DFT results

formula	space group	system	functional	remark	result
w-Al0.75Sc0.25N:(Be,O) with Be substituting 4.17% of cations and O substituting 4.17% of anions	-	zero stress, one Al34Sc12Be2N46O2 SQS supercell, coherent switching path through the planar layered-hexagonal structure	DFT (LDA)	not checked against measurements	polarisation switching barrier 81.6 meV per formula unit; E_reversed − E_initial (dopants fixed in place) 5.4 meV per formula unit; P_sp (half the switching charge along c) 114.2 μC/cm2
clean Rh(100)	-	1.15 nm^2 surface supercell	rev-vdW-DF2//r²SCAN+rVV10	-	electron work function 5.38 eV
GaN in the flat-layer P6_3/mmc-type hexagonal structure (planarity imposed), 41.7% of cation sites occupied by Sc	-	pinned to the wurtzite polymorph's (0001) surface mesh, biaxial in-plane strain of -1%, cation disorder from a single Ga28Sc20N48 SQS	r²SCAN+rVV10	-	V per cation 22.87 Å³; axial ratio c/a 1.470; σ_in-plane, mean (+ tensile, − compressive) -25.7 GPa
the gas-phase silylation SiBr4 + Si2H6 → SiH3SiBr3 + SiH3Br	-	-	CCSD(T)//ωB97X-D3(BJ)	not checked against measurements	heat of reaction ΔH at 298 K -12.5 kJ/mol
alpha-quartz SiO2	P3221	F on O's site next to a vacancy of O, charge +1, atom: F with 2 Si at 1.73 to 1.83 Å, part of the defect	r²SCAN ΔSCF	such values missed their lab check, which had only other elements	F 1s core-level binding energy shift relative to substitutional F on the O site in charge state +1 -0.66 eV; initial-state component of the F 1s XPS chemical shift, referenced to fluorine substituting for oxygen in the +1 charge state -0.42 eV; final-state screening term in ΔE_B(F 1s) relative to F_O(q = +1) -0.24 eV
a-GaZnO (Ga:Zn = 2:1)	-	O atom (bonded to 2 Ga and 1 Zn; 3.20 Å from the defect) at an O vacancy holding two H (charge +2; as one H on metal and a hydroxyl; the missing O was bonded to 3 Ga; nearest metals Ga at 1.6 Å, Ga at 2.0 Å, Ga at 2.3 Å, Zn at 3.1 Å and Ga at 3.2 Å)	LAK on r²SCAN geometries	such values missed their lab check; a learned potential made the glass	nuclear quadrupole coupling constant C_Q of ¹⁷O 5.84 MHz
InP	-	interstitial P, charge +2, spin 1/2, about C3v symmetry, nucleus: P with 3 P at 2.34 Å and 3 In at 2.91 Å, part of the defect and with the most spin	r²SCAN on HSE06 geometries	this charge is never the stable one	Voronoi spin population of the atom 0.480 electrons
a bilayer of WSSe (Se-W-S from the bottom) on MoSSe (S-Mo-Se from the bottom) in AbA AbA stacking	-	sites lettered from the bottom, anions in capitals, strained to a common lattice	rev-vdW-DF2	not checked against measurements; sensitive to the choice of valence shells	total energy minus that of the AbA BcB stacking sequence 66.12 meV per unit cell; vdW gap d_vdW (atomic plane to atomic plane) 3.801 angstrom
RhB	P63/mmc	-	r²SCAN with spin–orbit coupling	not checked against measurements	ρ₀λ product along a (constant mean free path approximation) 22.6 ×10⁻¹⁶ Ω m²; ρ₀λ product along c (constant mean free path approximation) 13.3 ×10⁻¹⁶ Ω m²; ρλ averaged over directions at constant λ 18.4 ×10⁻¹⁶ Ω m²
WF6 adsorbed on aminated monoclinic HfO2(001), with 3.8 bridging NH2 and 3.8 bridging OH per nm²	-	intact molecule, surface coverage 0.95 nm^-2	r²SCAN+rVV10	the surface is metastable, as it has a lower form; at best metastable, as a reacted form is lower in r2SCAN+rVV10	Bader net charge on the adsorbed molecule or its fragments -0.44 e; vacuum level shift ΔE_vac due to adsorption 1.23 eV
missing N atom near the interface of an Al2O3 film on Al0.25Ga0.75N(0001)	-	Ga-face (0001) Al0.25Ga0.75N against Al2O3, interface 1, 4.0 Å into the Al0.25Ga0.75N, local environment 2 Al + 2 Ga	TASK	one site in one model; the same calculation in HSE06 missed its lab check	thermodynamic charge transition level ε(+3/+1) referenced to the Al0.25Ga0.75N valence band maximum 0.00 eV; thermodynamic charge transition level ε(+1/0) referenced to the Al0.25Ga0.75N valence band maximum 2.92 eV; thermodynamic charge transition level ε(0/-1) referenced to the Al0.25Ga0.75N valence band maximum 3.18 eV
a-HfO2/a-In2O3 interface with a nearby oxygen vacancy	-	1.0 Å into the amorphous HfO2 from interface 1, total charge +1, reaction: H in the O vacancy → the vacancy + H on a nearby anion	DFT (r2SCAN)	one path at one site in one model; only H's modes are counted; not checked against measurements	zero-point energy correction to the forward activation energy, with hydrogen -0.049 eV; change in forward barrier height due to zero-point energy, deuterated -0.034 eV; ZPE correction to the reverse activation energy (H) -0.192 eV; ZPE correction to the reverse activation energy (D) -0.136 eV; reaction-energy shift from zero-point motion for ¹H 0.143 eV; ZPE correction to the reaction energy (D) 0.102 eV
gas-phase dissociative electron attachment e⁻ + InBr3(SMe2) → InBr2(SMe2)⁻ + Br	-	-	ωB97M-V//ωB97X-D3(BJ)	not checked against measurements	thermodynamic threshold (T = 0 K) 0.49 eV
Al-doped monoclinic ZrO2 (P21/c) with Al on 6.25% of cation sites and charge-compensating vacancies on 1.56% of O sites	-	coherent with the (001) plane of the polar phase at -1% biaxial strain, in its own most stable orientation, one SQS supercell (Zr30Al2O63)	r²SCAN+rVV10	-	V per cation 34.21 Å³; σ_in-plane, mean (+ tensile, − compressive) -4.1 GPa
polar orthorhombic ZrO2 (space group 29) with cation-site Ba at 3.12% and compensating O vacancies on 1.56% of the O sublattice	-	biaxially strained (+1%) (001) film, single Zr31BaO63 SQS, coherent polarization reversal through the tetragonal structure	HSE06 on r²SCAN+rVV10 geometries	the tetragonal structure is no minimum here, so the path may pass by others	theoretical band gap (at the transition state) 5.31 eV
the reaction SiH3Cl* → SiH3* + Cl* on Si-terminated TiSi(210) (axes b < c < a)	-	-	rev-vdW-DF2	not checked against measurements	reaction energy at infinite separation of the adsorbed species -0.21 eV